First-principles data

scalar-relativistic r²SCAN predicts that the N–Nb pair (neutral atoms, isolated) (most stable electronic state found) has an energy of the second-lowest electron configuration found relative to the lowest at r = 1.2 Å of 0.34 eV, an energy of the second-lowest electron configuration found relative to the lowest at r = 1.3 Å of 0.40 eV, an energy of the second-lowest electron configuration found relative to the lowest at r = 1.4 Å of 0.46 eV and an energy of the second-lowest electron configuration found relative to the lowest at r = 1.5 Å of 0.46 eV.
HISS predicts that O vacancy with added N near the amorphous HfO2/amorphous In3GaZn2O8 interface (within non-crystalline HfO2, 0.0 Å from interface no. 2) (remark: one site in one model; a metastable level in HSE06; the glass itself may hold the carrier; includes a wider rearrangement of the stack; the same calculation in HSE06 missed its lab check) has a defect level (+2/+1) above EV of a-In3GaZn2O8 of 2.86 eV and a defect level (+1/0) above EV of a-In3GaZn2O8 of 2.72 eV.